At the r2SCAN+rVV10 shifted to the HSE06 gap level, monoclinic FrSbCl6 in C2/c shows a static refractive index n(0) of 1.82, an optical dielectric constant of 3.30, an index of refraction n for 589 nm light of 1.86, a birefringence in the long-wavelength limit of 0.005, an optical birefringence at 589 nm of 0.006 and a constringence of 23.

According to r2SCAN shifted to the HSE06 gap, N-phase NaNbO3 has a static refractive index n(0) of 2.12, an optical dielectric constant of 4.51, an index of refraction n for 589 nm light of 2.19, a birefringence in the long-wavelength limit of 0.089, an optical birefringence at 589 nm of 0.099 and a constringence of 23.

At the r2SCAN shifted to the HSE06 gap level, orthorhombic Gd2(CN2)NI in Cmmm shows a static refractive index n(0) of 2.33, an optical dielectric constant of 5.43, an index of refraction n for 589 nm light of 2.43, a birefringence in the long-wavelength limit of 0.148, an optical birefringence at 589 nm of 0.157 and an energy at which direct absorption first reaches 1 per micrometre of 3.34 eV.

According to r2SCAN shifted to the HSE06 gap, Na6OCl4 in R-3c has a static refractive index n(0) of 1.57, an optical dielectric constant of 2.48, an index of refraction n for 589 nm light of 1.60, a birefringence in the long-wavelength limit of 0.009, an optical birefringence at 589 nm of 0.012 and a constringence of 33.

According to r2SCAN shifted to the HSE06 gap + spin-orbit coupling, rhombohedral Cs2TlSbF6 in R3 has a static refractive index n(0) of 1.68, an optical dielectric constant of 2.81, an index of refraction n for 589 nm light of 1.71, a birefringence in the long-wavelength limit of 0.022, an optical birefringence at 589 nm of 0.028 and a constringence of 28.

At the r2SCAN+rVV10 shifted to the HSE06 gap level, BaHI2 in C2/m shows a static refractive index n(0) of 1.86, an optical dielectric constant of 3.47, an index of refraction n for 589 nm light of 1.91, a birefringence in the long-wavelength limit of 0.056, an optical birefringence at 589 nm of 0.062 and a constringence of 24.

According to r2SCAN shifted to the HSE06 gap, orthorhombic MgCrVS4 in Imma has a static refractive index n(0) of 2.69, an optical dielectric constant of 7.23, an index of refraction n for 589 nm light of 2.73, a birefringence in the long-wavelength limit of 0.315, an optical birefringence at 589 nm of 0.328 and an energy at which direct absorption first reaches 1 per micrometre of 1.74 eV.

At the r2SCAN shifted to the HSE06 gap level, monoclinic FrLi5(BO3)2 in C2/c shows a static refractive index n(0) of 1.61, an optical dielectric constant of 2.59, an index of refraction n for 589 nm light of 1.62, a birefringence in the long-wavelength limit of 0.029, an optical birefringence at 589 nm of 0.029 and a constringence of 60.

At the r2SCAN+rVV10 shifted to the HSE06 gap level, monoclinic C8H18Cu2I2N2 in P21/c shows a static refractive index n(0) of 1.76, an optical dielectric constant of 3.10, an index of refraction n for 589 nm light of 1.80, a birefringence in the long-wavelength limit of 0.039, an optical birefringence at 589 nm of 0.045 and a constringence of 32.

At the r2SCAN+rVV10 shifted to the HSE06 gap level, cubic CsAg3ZrSe4 in P-43m shows a static refractive index n(0) of 2.25, an optical dielectric constant of 5.07, an index of refraction n for 589 nm light of 2.40, an energy at which direct absorption first reaches 1 per micrometre of 2.90 eV, a theoretical onset energy in excess of the band gap E_g of 0.81 eV and an energy at which direct absorption first reaches 10 per micrometre of 3.75 eV.

According to r2SCAN+rVV10 shifted to the HSE06 gap, monoclinic HgCdBr3 in C2/m has a static refractive index n(0) of 2.17, an optical dielectric constant of 4.71, an index of refraction n for 589 nm light of 2.28, a birefringence in the long-wavelength limit of 0.362, an optical birefringence at 589 nm of 0.466 and a constringence of 14.

According to r2SCAN+rVV10 shifted to the HSE06 gap, monoclinic Na3Nd2YTe6 in C2/m has a static refractive index n(0) of 2.63, an optical dielectric constant of 6.92, an index of refraction n for 589 nm light of 3.00, a birefringence in the long-wavelength limit of 0.168, an optical birefringence at 589 nm of 0.313 and an energy at which direct absorption first reaches 1 per micrometre of 2.73 eV.

At the r2SCAN shifted to the HSE06 gap level, orthorhombic LiAgPd2F8 in Cmmm shows a static refractive index n(0) of 2.39, an optical dielectric constant of 5.71, an index of refraction n for 589 nm light of 2.41, a birefringence in the long-wavelength limit of 0.510, an optical birefringence at 589 nm of 0.769 and an energy at which direct absorption first reaches 1 per micrometre of 1.27 eV.

According to r2SCAN+rVV10 shifted to the HSE06 gap, monoclinic LiPb2YTe4 in P2/m has a static refractive index n(0) of 3.36, an optical dielectric constant of 11.3, an index of refraction n for 589 nm light of 4.17, a birefringence in the long-wavelength limit of 0.119, an optical birefringence at 589 nm of 0.125 and an energy at which direct absorption first reaches 1 per micrometre of 1.84 eV.

According to r2SCAN+rVV10 shifted to the HSE06 gap, orthorhombic CaIn2Se4 in Cccm has a static refractive index n(0) of 2.61, an optical dielectric constant of 6.84, an index of refraction n for 589 nm light of 2.86, a birefringence in the long-wavelength limit of 0.265, an optical birefringence at 589 nm of 0.341 and an energy at which direct absorption first reaches 1 per micrometre of 2.70 eV.

At the r2SCAN+rVV10 shifted to the HSE06 gap level, CsRb(SH)2 in Pm shows a static refractive index n(0) of 1.70, an optical dielectric constant of 2.88, an index of refraction n for 589 nm light of 1.73, a birefringence in the long-wavelength limit of 0.008, an optical birefringence at 589 nm of 0.016 and a constringence of 27.